Calculated properties

| compound | system | theory | remark | result |
|---|---|---|---|---|
| amorphous In-Ga-Zn oxide (In:Ga:Zn = 1:1:2) | Zn atom (bonded to 4 O; 3.76 Å from the defect) at an O vacancy with one H 2.1 Å away (charge -1; as H on metal; the missing O was bonded to 2 Ga and 1 Zn; the metals nearest to the vacant site are Ga at 1.4 Å, Ga at 1.4 Å, Zn at 2.1 Å, In at 3.1 Å and Zn at 3.1 Å) | LAK on r2SCAN geometries | such values missed their lab check; a learned potential made the glass; metals trap two of the electrons, and in HSE06 such forms are almost never as stable as charge +1 | QCC C_Q for Zn-67 -11.0 MHz |
| acetic acid adsorbed on bare amorphous Al2O3 | molecular adsorption, coverage 0.90 nm⁻² | r2SCAN+rVV10 | one small patch, and a learned potential made the glass; at best metastable, as a reacted form is lower in r2SCAN+rVV10 | shortest O-Al bond length between adsorbate and surface 1.89 angstrom; shortest O-H···O hydrogen bond length, from the adsorbate's H to the acceptor 1.48 angstrom; maximum adsorption-induced O–H bond length change 0.085 angstrom; maximum adsorption-induced C–O bond length change -0.069 angstrom; largest change in C-C bond length on adsorption -0.017 angstrom |
| amorphous gallium-zinc oxide (5:1 Ga:Zn) | O atom (bonded to 3 Ga and 1 Zn; 2.77 Å from the defect) at an O vacancy (charge 0; the missing O was bonded to 3 Ga; nearest metals Ga at 1.4 Å, Ga at 1.6 Å, Ga at 2.0 Å, Ga at 2.8 Å and Zn at 3.1 Å) | LAK on r2SCAN geometries | such values missed their lab check; a learned potential made the glass; the sign means little, as η is near 1 | ¹⁷O C_Q -3.05 MHz |
| amorphous 3:1:1 indium-gallium-zinc oxide | Ga atom (with a share of the trapped electrons; neighbours O at 1.91, 1.91 and 2.01 Å; nearest metal In at 2.86 Å; 1.44 Å from the defect) at an O vacancy with one H 2.9 Å away (charge -1; as H on metal; the missing O was bonded to 2 In, 1 Ga and 1 Zn; the metals nearest to the vacant site are Ga at 1.4 Å, In at 2.0 Å, In at 2.2 Å, Zn at 2.4 Å and Ga at 3.2 Å) | r2SCAN ΔSCF | not checked against measurements; a learned potential made the glass; the structure isn't a minimum in HSE06; it may ionize in a larger cell; metals trap two of the electrons, and in HSE06 such forms are almost never as stable as charge +1; without the cell's charged background, about 0.2 eV higher per unit of positive charge | Ga 2p core-level shift (CLS) from the mean Ga binding energy in the pristine film -0.54 eV |